DFT results

Formula	Case	Method	Minimum Ga-F distance [Å]	Ga–N distance [Å]
gaseous GaF3(py)⁺	doublet, in loosely held pieces, cation of: trifluoro(pyridine)gallium	ωB97X-D3(BJ)	1.708	3.552